1. MoRhCo2 in P3m1, No. 156, (11-20) surface, 5.3 Å thick film: SevenNet-l3i5 (machine-learned potential) E_surf 2.27 J/m2